DFT results

Formula; Symmetry; Functional; Result
SrCuIn; Pnma; DFT-r2SCAN; "shear modulus 22 GPa; Young's modulus 57 GPa"
Zn(OH)Cl; Pbca; DFT-r2SCAN; net moment 0.00 μB/atom
hafnium tantalum nitride Hf₅TaN₆; C2/m; DFT-r2SCAN; "elongation of the equilibrium shape 1.01; flatness of the equilibrium shape 1; mean surface energy of the equilibrium shape 1.57 J/m²; formation energy of a 5 nm particle -1.571 eV per atom"
palladium aluminum titanium oxide PdAl₁₆Ti₇O₄₀; Pmm2; DFT-HSE06; "theoretical band gap with spin-orbit coupling 3.14 eV; density 3.87 g/cm³; energy above competing phases 39 meV/atom"